{"compound": "c-BN", "system": "complex of a nitrogen monovacancy and a carbon atom occupying a nitrogen lattice site (V_N–C_N), charge +1, spin 1/2, about Cs symmetry, nucleus: B with 3 N at 1.50 Å, with the most spin", "method": "PBEsol on HSE06 geometries", "¹¹B isotropic HFCC [MHz]": 22.4, "¹¹B anisotropic hyperfine constant b (A∥ = a + 2b) [MHz]": 12.8, "nuclear quadrupole coupling constant of ¹¹B [MHz]": 2.99, "N↑ − N↓ in the atom's Voronoi cell [electrons]": 0.215}
{"compound": "wurtzite GaN", "space_group": "P63mc", "system": "B on Ga's site next to Mn on Ga's site, charge +1, spin 3/2, about C1 symmetry, nucleus: B with 4 N at 1.65 to 1.67 Å, part of the defect, 3.15 Å from the atom with the most spin", "method": "r2SCAN on HSE06 geometries", "remark": "in a test radical the isotropic part was over 25% off the all-electron value", "¹¹B isotropic HFCC [MHz]": 6.12, "¹¹B anisotropic hyperfine constant b (A∥ = a + 2b) [MHz]": 1.03}